Simulation summary

crystal  symmetry  system  method  remark  result
MnAgAu4Al2  R-3m  -  DFT (r2SCAN)  -  per-atom electron population of the occupied Al(3p) states 2.7; occupied Al 3p band centre relative to E<sub>F</sub> -4.17 eV
Ba<sub>2</sub>SrPt<sub>9</sub>  R-3m  -  DFT (r2SCAN)  metallic, and in good metals electrons carry most of the heat  B/G ratio 2.61; v<sub>l</sub> 3.75 km s⁻¹; shear sound velocity 1.89 km s⁻¹; v<sub>m</sub> 2.12 km s⁻¹; Debye temp. 232 K; minimum lattice thermal conductivity 0.57 W/mK
SrMoO<sub>3</sub>  Ibam  -  hybrid DFT (HSE06)  -  theoretical direct gap E<sub>g</sub>^dir 1.24 eV
BaZnSn  P63/mmc  119Sn Mössbauer spectrum  DFT (r2SCAN)  -  Sn isomer shift δ (vs. CaSnO<sub>3</sub> or SnO<sub>2</sub>) 1.83 mm/s; quadrupole splitting ΔE<sub>Q</sub> of Sn 0.50 mm/s; principal EFG component V<sub>zz</sub> at the Sn site -6.04 ×10²¹ V/m²; EFG asymmetry parameter η at the Sn site 0.00
Dy<sub>4</sub>Ni<sub>10</sub>Ga<sub>21</sub>  C2/m  -  DFT (r2SCAN)  -  N_5d(E<sub>F</sub>) of Dy in states/(eV·Dy atom) 0.38; N_3d(E<sub>F</sub>) of Ni in states/(eV·Ni atom) 0.33; N_4s(E<sub>F</sub>) of Ga in states/(eV·Ga atom) 0.038; N_4p(E<sub>F</sub>) of Ga in states/(eV·Ga atom) 0.18
Ti<sub>3</sub>CS  Cmcm  -  DFT (r2SCAN)  -  reflectivity for light of wavelength 450 nm 45 %; reflectivity for light of wavelength 550 nm 53 %; reflectivity for light of wavelength 633 nm 55 %; reflectivity for light of wavelength 650 nm 55 %
spinel Tm<sub>2</sub>MgSe<sub>4</sub>  -  -  r²SCAN+rVV10  -  Bader volume averaged over Tm sites 15.0 Å³; Bader volume averaged over Mg sites 7.1 Å³; Bader volume averaged over Se sites 37.6 Å³
Ni<sub>8</sub>Ir<sub>2</sub>Ge  C2/m  -  DFT (r2SCAN)  -  site-resolved magnetic moment (Ir) 0.43 μ_B
KAgZrF<sub>6</sub>  P312  -  DFT (r2SCAN)  -  shortest Zr–F bond length 2.02 angstrom; shortest Ag–F bond length 2.47 angstrom; shortest K–F bond length 2.68 angstrom
MnSn<sub>2</sub>Br<sub>6</sub>  C2/m  -  hybrid DFT (HSE06)  -  theoretical band gap 3.26 eV
YRh2Sn  P4/mmm  -  DFT (r2SCAN)  -  unscreened Drude ħω_p 3.96 eV; smallest eigenvalue of the unscreened plasma frequency tensor 2.88 eV; position of the lowest plasmon resonance 15.11 eV; solar energy absorption of an opaque layer 46 %; visible light transmittance of a 10 nm film 24 %; width of the hyperbolic region 0.00 eV
Ag<sub>4</sub>Zn  I4/m  -  DFT (r2SCAN)  -  Bader volume averaged over Ag sites 17.4 Å³; Bader volume averaged over Zn sites 13.8 Å³
Mg2RhGe  R3m  -  DFT (r2SCAN)  -  DOS at the Fermi level 0.26 per eV per atom
NaTlTcBr6  P-31c  -  r²SCAN+rVV10  -  shortest Tc–Br bond length 2.52 angstrom; shortest Na–Br bond length 2.91 angstrom; shortest Tl–Br bond length 3.21 angstrom
Np<sub>2</sub>NCl<sub>3</sub>  C2/m  -  DFT (r2SCAN)  -  energy above the convex hull 0.0 meV atom⁻¹; cohesive energy 5.13 eV/atom; mass density 6.63 g/cm³; formation energy per atom including spin-orbit coupling -2.168 eV/atom
AgBi<sub>3</sub>O<sub>6</sub>  P2<sub>1</sub>/c  -  DFT (r2SCAN)  -  m* of holes at 3° from the normal to (001) 2.7 m_0; hole eff. mass (b direction) 6.6 m_0; effective mass of holes at 3° to the a-axis 7.4 m_0
C<sub>16</sub>H<sub>15</sub>NO<sub>3</sub>S  P-1  -  r²SCAN+rVV10  -  CBM effective mass 19.00 m_0
SrEuF<sub>4</sub>  P4/mmm  -  DFT (r2SCAN)  -  site-resolved magnetic moment (Eu) 6.78 μ_B
LaPd<sub>4</sub>Zn  Cmmm  -  DFT (r2SCAN)  -  bulk modulus K 130 GPa
PdS6Br2  P-1  -  r²SCAN+rVV10  -  theoretical direct gap E<sub>g</sub>^dir 1.19 eV
BaPtGa<sub>4</sub>  Pmma  -  DFT (r2SCAN)  -  unscreened Drude ħω_p 4.07 eV; smallest eigenvalue of the unscreened plasma frequency tensor 3.91 eV; position of the lowest plasmon resonance 12.51 eV; −ε′/ε″ (633 nm) 0.06; solar energy absorption of an opaque layer 42 %; visible light transmittance of a 10 nm film 21 %
La3Cu3Zn8  Immm  -  DFT (r2SCAN)  -  interband ε<sub>2</sub> at 0.5 eV 97; interband ε<sub>2</sub> at 0.75 eV 78; interband ε<sub>2</sub> at 1 eV 52; interband ε<sub>2</sub> at 1.25 eV 32; interband ε<sub>2</sub> at 1.5 eV 25; interband ε<sub>2</sub> at 2 eV 19
Ti<sub>3</sub>NbMn  C2/m  -  DFT (r2SCAN)  -  average partial charge on titanium by Bader partitioning 0.55 e; average partial charge on niobium by Bader partitioning -0.46 e; average partial charge on manganese by Bader partitioning -1.19 e
FrCuPuSe<sub>3</sub>  Cmcm  -  hybrid DFT (HSE06)  -  theoretical direct gap E<sub>g</sub>^dir 1.17 eV
Ba3NiTa2O9  P-3m1  -  r²SCAN+U shifted to the HSE06 gap  -  photon energy hν at the 1 per micron onset of direct absorption 5.21 eV; theoretical offset of the absorption onset above the band gap 0.27 eV; photon energy hν at the 10 per micron onset of direct absorption 5.45 eV; direct absorption coefficient at 589 nm 0.00 per μm; ideal solar cell efficiency for a 0.5 μm thick absorber with direct absorption only 0.0 %
MnPt<sub>9</sub>In<sub>2</sub>  P4/mmm  -  DFT (r2SCAN)  -  resistivity × MFP, worst axis 13.7 ×10⁻¹⁶ Ω m²; charge-current spin polarization P<sub>j</sub> 17 %
HfZrBiAs  P-3m1  -  DFT (r2SCAN)  -  shortest Hf–As bond length 2.66 angstrom; shortest Zr–As bond length 2.68 angstrom; shortest Hf–Bi bond length 3.00 angstrom
K<sub>4</sub>BeO<sub>3</sub>  P-1  -  r²SCAN shifted to the HSE06 gap  -  refractive index at 589 nm in a direction 49° from the b axis 1.66; 589 nm refractive index for polarization 39° off the c-axis 1.67; refractive index for 589 nm light polarised at an angle of 22° to the a-axis 1.68
K<sub>2</sub>CuPt<sub>2</sub>O<sub>6</sub>  C2/m  -  DFT (r2SCAN)  -  heat of formation -1.04 eV/atom
BaSrNiCu  R3m  -  r²SCAN+rVV10  -  lightness in the CIE L*a*b* color space 76; a* -2; b* (CIELAB color) 2; colour coordinate C* (CIELAB) 3
NiSc<sub>2</sub>NpO<sub>8</sub>  C2/m  -  r²SCAN+U shifted to the HSE06 gap  -  refractive index for 589 nm light polarised at an angle of 17° to the a-axis 2.37; refractive index at 589 nm for light polarized along b 2.65; 589 nm refractive index for polarization 22° off the c-axis 2.65
Ti<sub>3</sub>RhP<sub>2</sub>  P-4m2  -  DFT (r2SCAN)  -  average partial charge on titanium by Bader partitioning 1.37 e; average partial charge on rhodium by Bader partitioning -0.90 e; average partial charge on phosphorus by Bader partitioning -1.60 e